Zr<sub>3</sub>CN<sub>2</sub> (space group #164) / DFT (PBEsol) / density ρ 7.152 g/cm³ / mean nearest-neighbour (NN) spacing 2.292 Å / lattice constant a 3.253 Å / unit cell dimension c 15.89 Å / avg. NN distance at the Zr site (6 neighbors) 2.298 Å
cubic lithium bismuthide, +1.2% biaxial strain in the (001) plane / DFT (PBE) (remark: without LO-TO splitting) / highest optical phonon frequency at Γ 322 cm-1
BN (boron nitride) (space group #42), -1.2% uniaxial strain along [100] / rVV10 / conduction-band effective mass 0.47 m₀
AgSn (space group Pm-3m) / r2SCAN meta-GGA / V/N 22.1 Å³ per atom
PbRuO4 (space group Cmmm), at 4 GPa / DFT (PBE) / longest center-to-vertex distance in the Pb coordination polyhedron 2.230 Å / volume change -2.874 %
Mg<sub>5</sub>LaY<sub>4</sub> (space group #123) / PET-OMAD-S (machine-learned potential) (remark: without LO-TO splitting) / highest optical phonon frequency at Γ 222 cm-1
HgMg3S3Se (space group P3m1) / DFT (PBEsol) / directional harmonic mean hole mass ⟨1/m<sub>h</sub>*⟩⁻¹ 0.406 m₀ / shear modulus (VRH average) 16.01 GPa / aggregate Young's modulus Y (VRH) 43.82 GPa / elastic constant C<sub>11</sub> 79.75 GPa / elastic constant C<sub>12</sub> 48.21 GPa
B1 zirconium nitride / RPBE (remark: without LO-TO splitting) / highest optical phonon frequency at Γ 465 cm-1